DFT results

- Zn<sub>2</sub>STe in P3m1, uniaxial strain ∥ [11-20]: +3%: DFT-HSE06 theoretical band gap 1.23 eV [measured: unstrained ZnS0.5Te0.5 (alloy): band gap = 2.36 eV]
- Mo<sub>4</sub>S<sub>3</sub>SeTe<sub>4</sub> in P3m1: rVV10 shear modulus (Hill average) 28.44 GPa, Young's modulus (Hill average) 71.18 GPa, elastic constant C11 140.0 GPa, elastic constant C12 46.92 GPa, elastic constant C13 14.74 GPa, elastic constant C33 54.80 GPa
- ZrTiPd in P4/nmm: MACE-MPA-0 (machine-learned potential) (remark: without LO-TO splitting) highest zone-center phonon frequency 272 cm⁻¹
- CuGa<sub>3</sub>As<sub>2</sub>Te<sub>2</sub> in P-4m2: SevenNet-l3i5 (machine-learned potential) formation energy -0.31 eV per atom